Computed values

The etch step (*Si)2(*SiBr)SiBr + HF(g) → (*Si)2SiBrF + *SiHBr (HF breaking the Si-Si dimer bond) on Br-terminated Si(100)-(2×1) (one Br per dimer atom) (1.18 nm² cell) was studied in r²SCAN+rVV10 (remark: its k-points omit Γ, so the gap may be too wide), where its highest occupied level of the slab (before the step, relative to vacuum) equals -5.95 eV and its lowest unoccupied level of the slab (before the step, relative to vacuum) equals -4.47 eV.
The reaction O-H* + TaF5 → O-TaF4* + HF (first ligand exchange) on hydroxylated α-Al2O3(0001), with 15.3 bridging OH per nm² (1.37 nm² cell) was studied in r²SCAN+rVV10, where its highest occupied level of the slab (after the step, with any gaseous product gone, relative to vacuum) equals -6.89 eV, its lowest unoccupied level of the slab (after the step, with any gaseous product gone, relative to vacuum) equals -1.82 eV and its change in the cell's outward dipole (after the step, with any gaseous product gone, from the surface before the step) equals -1.00 e Å.
Within r²SCAN+rVV10, the etch step (*O)2TiF2 + HF(g) + H2O(g) → (*O)TiF3 + *OH + H2O(g) (HF breaking the Ti-O back bond, with H2O as the proton's relay; once the site has reacted with 1 HF; Ti in place of the reacting Si atom; the site also has a dative bond to *OH) on α-cristobalite SiO2(101) surface with 4.9 single silanols/nm² (1.63 nm² cell) (remark: the path runs on past a lower adduct) is found to have a highest occupied level of the slab (after the step, with any gaseous product gone, relative to vacuum) of -8.03 eV and a lowest unoccupied level of the slab (after the step, with any gaseous product gone, relative to vacuum) of -4.30 eV.